Computed values

GGA-PBEsol gives CoCu4 in C2/m a magnetic moment of 0.3 Bohr magnetons per atom.
PET-OMat-S (machine-learned potential) predicts that a neutral V_Sc center in zinc-blende scandium(III) nitride (32-atom cell, N-rich) has a formation energy of 5.9 eV.
GGA-PBEsol gives a neutral Clᵢ center in La₂NCl₃ in Ibam, no. 72 (24-atom cell) a largest displacement magnitude among host-lattice atoms of 2.861 angstrom.
GGA-PBE predicts that the (100) surface of BCT-zinc monoxide (8.4 Å film) has a surface energy γ of 0.6 J m-2.
vdW-DF-C09 predicts that LuAsS₄ in I4₁/amd, no. 141 has a heat of formation of -0.9 eV per atom.
optB88-vdW predicts that B2NP in P3m1 has a calculated band gap E_g of 0.7 eV.
RPBE predicts that the (010) surface of Ti₂CSi in Pmc2₁, no. 26 (4.7 Å film) (remark: doubtful: it includes the strain energy of another functional's geometry) has a surface energy γ of 1.8 J m-2.
rev-vdW-DF2 gives a sheet of NbHfSe2Te2 in P2/m (2 layers) an E_vac − E_F of 4.9 eV.
revPBE+D3(BJ) predicts that a nanosheet of In₃Ga₃Se₄Te₂ in Cm, no. 8 (1 layer) (remark: doubtful) has an IP of 5.5 eV.
RPBE gives a neutral V_Si center (site 4 of 8) in GeSi₂ in P3m1, no. 156 (48-atom cell) a calculated energy gap between occupied and unoccupied states of 0.000 eV.
GGA-PBE gives a (110) slab of cobalt monoaluminide (CoAl) (about 10 Å thick, with Pt for the outermost Al) a magnetic moment of 0.5 Bohr magnetons per atom.
GGA-PBEsol predicts that a Ga_Hg center (site 3 of 3) in ordered Hg₀.₅Zn₀.₅S in P3m1, no. 156 (1 in 9) has a cell parameter a of 3.928 angstrom, a c of 19.79 angstrom and a relative variation of the volume per atom of -0.837 %.